Simulation summary

| Formula | Case | Method | Remark | Electronic energy change of the reaction, ΔE [eV] | Gibbs free energy of reaction at 200 °C and 1 bar partial pressure of each gas [eV] | Gibbs free energy of reaction at 300 °C and 1 bar partial pressure of each gas [eV] | Gibbs free energy of reaction at 400 °C and 1 bar partial pressure of each gas [eV] |
|---|---|---|---|---|---|---|---|
| reaction Rh(C2H4)2Cp(g) + 49/2 H2O2(g) → Rh(s) + 9 CO2(g) + 31 H2O(g) | - | optB88-vdW//rev-vdW-DF2 | this method missed its lab check, putting depositions too far uphill | -76.70 | -86.40 | -88.33 | -90.20 |
| reaction Ir(C2H4)2Cp(g) + 5/4 (CH3)3CNH2(g) → Ir(s) + 51/8 C2H4(g) + 5/4 HCN(g) | - | r²SCAN+rVV10//rev-vdW-DF2 | this method missed its lab check, putting depositions too far uphill | 5.56 | 0.84 | -0.03 | -0.90 |
| the reaction 1/2 Co2(CO)8(g) + Si2H6(g) → CoSi2(s) + 4 CO(g) + 3 H2(g) | - | RPBE//rev-vdW-DF2 | this method missed its lab check, putting depositions too far uphill | 1.28 | -2.35 | -3.03 | -3.71 |
| the reaction 4/3 AlH3(N(CH3)3)(g) + MoBr4(g) → Mo(s) + 4/3 AlBr3(g) + 4/3 N(CH3)3(g) + 2 H2(g) | - | RPBE//rev-vdW-DF2 | this method missed its lab check, putting depositions too far uphill | -3.12 | -4.48 | -4.75 | -5.01 |
| reaction CoH(PF3)4(g) + 2 SiH2I2(g) → CoSi(s) + SiI4(g) + 4 PF3(g) + 5/2 H2(g) | - | r²SCAN+rVV10//rev-vdW-DF2 | this method missed its lab check, putting depositions too far uphill | 1.70 | -1.55 | -2.16 | -2.76 |
| reaction 2 CoH(PF3)4(g) + 9 Al(N(CH3)2)3(g) → Co2Al9(s) + 8 PF3(g) + 27 CH3NCH2(g) + 29/2 H2(g) | - | optB88-vdW//rev-vdW-DF2 | this method missed its lab check, putting depositions too far uphill | 40.87 | 7.72 | 1.92 | -3.89 |
| reaction Ru(acac)2(CO)2(g) + 3/2 [Al(N(CH3)2)3]2(g) → RuAl(s) + 2 Al(N(CH3)2)2(acac)(g) + 5 CH3NCH2(g) + 2 CO(g) + 5/2 H2(g) | acac: acetylacetonate | optB88-vdW//rev-vdW-DF2 | this method missed its lab check, putting depositions too far uphill | 7.24 | -0.75 | -2.17 | -3.60 |
| reaction Ru(EtCp)2(g) + CH3OH(g) → Ru(s) + 2 EtCpH(g) + HCHO(g) | EtCpH: 1-ethylcyclopentadiene | r²SCAN+rVV10//rev-vdW-DF2 | this method missed its lab check, putting depositions too far uphill | 1.53 | 0.44 | 0.25 | 0.05 |
| reaction TaF5(g) + 5/2 [AlH(CH3)2]2(g) → Ta(s) + 1/2 Al(CH3)3(g) + 4 Al(CH3)2F(g) + 1/2 Al(CH3)F2(g) + 5/2 H2(g) | - | optB88-vdW//rev-vdW-DF2 | this method missed its lab check, putting depositions too far uphill | 0.00 | -3.11 | -3.71 | -4.32 |
| reaction 9/2 Mo(s) + CH3CH2OH(g) → 2 Mo2C(s) + 1/2 MoO2(s) + 3 H2(g) | - | r²SCAN+rVV10//rev-vdW-DF2 | not checked against measurements | -1.17 | -2.70 | -2.88 | -3.07 |
| the reaction Pt(CH3)2(CO)2(g) + 1/3 Si3H8(g) → PtSi(s) + 2 CO(g) + 4/3 H2(g) + 2 CH3(g) | - | r²SCAN+rVV10//rev-vdW-DF2 | this method missed its lab check, putting depositions too far uphill | 2.22 | -0.58 | -1.08 | -1.59 |
| reaction Mo((CH3)3CN)2(N(CH3)2)2(g) + 4 SiH2I2(g) → MoSi2(s) + 2 CH3C(CH2)CH3(g) + 2 SiI4(g) + 2 CH3NCH2(g) + 6 H2(g) + N2(g) | - | r²SCAN+rVV10//rev-vdW-DF2 | this method missed its lab check, putting depositions too far uphill | 2.64 | -3.02 | -4.02 | -5.03 |
| reaction Ni(tmeda)Cl2(g) + 2 SiH3N(CH3)2(g) → NiSi(s) + tmeda(g) + 2 CH3NCH2(g) + SiCl2(g) + 4 H2(g) | tmeda: tetramethylethylenediamine | r²SCAN+rVV10//rev-vdW-DF2 | this method missed its lab check, putting depositions too far uphill | 3.62 | -0.26 | -0.94 | -1.63 |
| reaction 4 Ru(tmm)(CO)3(g) + 95/3 Al(CH3)3(g) + 16/3 H2(g) → Ru4Al13(s) + 56/3 AlH(CH3)2(g) + 8 C2H2(g) + 12 CO(g) + 173/3 CH3(g) | tmm: trimethylenemethane | RPBE//rev-vdW-DF2 | this method missed its lab check, putting depositions too far uphill | 121.11 | 75.91 | 68.01 | 60.17 |
| the reaction Ru(acac)2(CO)2(g) + 6 Al(C2H5)3(g) → RuAl6(s) + 2 CH3CCC(CH3)O(g) + 11 C2H4(g) + 7 C2H6(g) + 2 CO(g) + H2(g) + 2 H2O(g) | acac: acetylacetonate | rev-vdW-DF2 | this method missed its lab check, putting depositions too far uphill | 8.25 | -4.55 | -6.99 | -9.38 |
| reaction 2 RuCl4(g) + 7/3 Si3H8(g) → Ru2Si3(s) + 4 SiCl2(g) + 28/3 H2(g) | - | rev-vdW-DF2 | this method missed its lab check, putting depositions too far uphill | -8.61 | -13.83 | -14.81 | -15.78 |
| reaction ScCp3(g) + 6 [AlH(CH3)2]2(g) → Al3Sc(s) + 3 AlCp(g) + 6 Al(CH3)3(g) + 3 H2(g) + 6 CH4(g) | - | optB88-vdW//rev-vdW-DF2 | this method missed its lab check, putting depositions too far uphill | 4.35 | -2.64 | -4.07 | -5.47 |
| the reaction Ni(CH2CHCH2)Cp(g) + 2/3 Si3H8(g) → NiSi2(s) + 4 C2H2(g) + 11/3 H2(g) | - | r²SCAN+rVV10//rev-vdW-DF2 | this method missed its lab check, putting depositions too far uphill | 7.17 | 2.71 | 1.91 | 1.10 |
| the reaction 5 MoCl4(g) + 16 SiHCl3(g) → Mo5Si3(s) + 13 SiCl4(g) + 16 HCl(g) | - | r²SCAN+rVV10//rev-vdW-DF2 | this method missed its lab check, putting depositions too far uphill | -2.29 | -5.48 | -6.10 | -6.71 |
| reaction Co(CO)3(NO)(g) → Co(s) + 3 CO(g) + NO(g) | - | rev-vdW-DF2 | this method missed its lab check, putting depositions too far uphill | 3.87 | 1.66 | 1.24 | 0.83 |
| reaction Ni(CH2CHCH2)Cp(g) + 13/5 Al(C2H5)3(g) → NiAl(s) + 8/5 Al(C2H5)2Cp(g) + 23/5 C2H4(g) + 33/10 H2(g) | - | r²SCAN+rVV10//rev-vdW-DF2 | this method missed its lab check, putting depositions too far uphill | 2.57 | -1.70 | -2.43 | -3.15 |
| reaction 4 CoAl(s) + Co(acac)3(g) → 2 Al2O3(s) + 5 Co(s) + 39/4 C(s) + 21/4 CH4(g) | acac: acetylacetonate | rev-vdW-DF2 | this method missed its lab check, putting depositions too far uphill | -19.05 | -21.28 | -21.65 | -22.00 |
| reaction 13/3 Al(CH3)3(g) + TiF4(g) → Al3Ti(s) + 4/3 AlF3(g) + 13/2 C2H6(g) | - | rev-vdW-DF2 | this method missed its lab check, putting depositions too far uphill | -4.94 | -4.42 | -4.41 | -4.38 |
| the reaction NbH3Cp2(g) + 4 SiH3N(CH3)2(g) → NbSi2(s) + 2 cyclo[CH(SiH3)CHCHCHCH](g) + 4 CH3NCH2(g) + 13/2 H2(g) | - | RPBE//rev-vdW-DF2 | this method missed its lab check, putting depositions too far uphill | 4.28 | -1.28 | -2.25 | -3.23 |